CaB6O10 (P21/c): calculated and measured properties

### Density
| source | value | notes |
|---|---|---|
| DFT-r2SCAN | 2.54 g/cm³ | calculated |
| measured | 2.546 g/cm³ | single crystal, X-ray density, X-ray diffraction |